DFT results

Compound, Symmetry, System, Functional, Remark, Result, experiment
Mg3CdO4, Pm-3m, -, PBEsol, -, lattice constant a 4.398 Å; ρ_calc 4.867 g/cm3; average nearest-neighbor distance 2.199 Å, -
wurtzite GaP, "P63mc, No. 186", at the lattice parameters of AlP, PET-MAD-S 1.6 (machine-learned potential), -, Voigt–Reuss–Hill shear modulus 49.51 GPa; E_Hill 121.4 GPa; second-order elastic constant C11 145.0 GPa; second-order elastic constant C12 45.25 GPa; second-order elastic constant C13 28.33 GPa; second-order elastic constant C33 170.8 GPa, "unstrained GaP (F-43m): shear modulus = 56.5 GPa, Young's modulus = 142 GPa"
MoSe2, "Pa-3, No. 205", -, PBEsol, doubtful, max. atomic spin moment m_s 1.391 μ_B, -
GaAlP2, "P-4m2, No. 115", uniaxial [100] strain of +3%, rev-vdW-DF2, -, strain energy 7.391 meV/atom; uniaxial tensile stress (negative in compression) 3.503 GPa, -